## gas-phase reaction LuF3 → LuF2 + F
PBE0-D3(BJ) results
Lu-F bond length to the leaving ligand in the reactant: 1.965 Å
overall Wiberg-Mayer bond order between the leaving ligand and the rest of the complex: 0.75
inverse compliance constant of the breaking bond: 317 N/m
Bader charge of the leaving ligand in the reactant: -0.77 e
electronic bond dissociation energy without fragment relaxation: 610 kJ/mol